Simulation summary

Au2In3Y2 [C2/m] by DFT (r2SCAN) → Vzz at the Y nucleus 2.08 ×10²¹ V/m², Y-site field-gradient asymmetry parameter 0.55
BCuLaO5Ra [P4bm] by r²SCAN+U → antiferromagnetic-to-paramagnetic transition temperature 160 K, magnetic transition temperature from mean-field theory (MFT) 572 K, ΘCW -787 K, total magnon bandwidth W_mag 502 meV, maximum magnon velocity 130 km s⁻¹